Compound & Symmetry & Functional & Hyperbolic window width [eV] & Average imaginary part of the interband relative permittivity (800–2500 nm) \\
\hline
Sr₂RhIr₃Si₄ & P4̄m2, no. 115 & r2SCAN & 0.00 & 41 \\
NbW3Mo4 & Pmmm & r2SCAN & 0.00 & 30 \\
Sc3Pd2Al3Si & P-62m & r2SCAN & 0.00 & 43 \\
Ni2RuZnC & P4/mmm & r2SCAN & 0.00 & 38 \\
La₂AuZn & Pmma, no. 51 & r2SCAN & 0.00 & 34 \\
CaPt₃Al₅ & Cmcm, no. 63 & r2SCAN & 0.00 & 38 \\
TaW₂Mo & Immm, no. 71 & r2SCAN & 0.00 & 33 \\
Au₄InSn₅ & Immm, no. 71 & r2SCAN & 0.00 & 65 \\
Sc₂Zn₂In & Cmmm, no. 65 & r2SCAN & 0.00 & 23 \\
YZnSn₂ & P4/mmm, no. 123 & r2SCAN & 0.00 & 42 \\
ThPd & Pnma, no. 62 & r2SCAN & 0.00 & 49 \\
Y₆AgTe₃Se₂ & C2/m, no. 12 & r2SCAN+rVV10 & 0.00 & 26 \\
BaSrAuGa & Amm2, no. 38 & r2SCAN & 0.00 & 23 \\
La₂IrCu₃Ga₄ & P4̄m2, no. 115 & r2SCAN & 0.00 & 43 \\
SrAg₃Al₂ & Cmcm, no. 63 & r2SCAN & 0.00 & 33 \\
Cu2AuIn & Pmmn & r2SCAN & 0.00 & 15 \\
PdAgSb₄ & P2₁/c, no. 14 & r2SCAN & 0.00 & 45 \\
Mg₄Pt₅Sb₄ & R3m, no. 160 & r2SCAN & 0.00 & 32 \\
InGa₅Al & P4/mmm, no. 123 & r2SCAN & 0.00 & 100 \\
Ac2Rh & R-3m & r2SCAN+rVV10 & 0.00 & 23 \\
Rh₄Pd₂Sn₂B & I4/mmm, no. 139 & r2SCAN & 0.00 & 50 \\
Sr₂IrPd₃Sb₄ & P4̄m2, no. 115 & r2SCAN & 0.13 & 33 \\
Mg₃AuZn₂ & Cmmm, no. 65 & r2SCAN & 0.00 & 54 \\
La₂Pd₄Ga₅ & Fmmm, no. 69 & r2SCAN & 0.00 & 39 \\